Task: estimate the DFT-r2SCAN result for Ca3LaPd8 in R3m.
Answer: field gradient Vzz (La) 0.66 ×10²¹ V/m², field gradient's asymmetry (La) 0.00, quadrupole coupling size (La) 3.27 MHz and highest NQR line (La) 0.701 MHz

Q: What does DFT-r2SCAN give for Ba4In3Si in Pmm2?
A: The field gradient Vzz (Si) is 3.04 ×10²¹ V/m² and the field gradient's asymmetry (Si) is 0.95.